Calculated properties

VASP (PBEsol, Makov-Payne) predicts that fourfold vacancy beside Sc and Al in HfO2 at Δμ(O) = −2 eV has a depth of the first electron of 0.595 eV, a relaxation energy of the first electron of 1.16 eV and a correlation energy U of 0.200 eV.